Sr4Bi2O [I4/mmm, No. 139]; r2SCAN+rVV10; mean atomic volume 31.2 A^3/atom
CsK2Au3Bi2 [R-3m, No. 166]; r2SCAN+rVV10; mean atomic volume 31.9 A^3/atom
MoTc2Si2 [I4mm, No. 107]; DFT (PBEsol); mean atomic volume 13.3 A^3/atom
LiAcSbH [P3m1]; r2SCAN meta-GGA; mean atomic volume 21.3 A^3/atom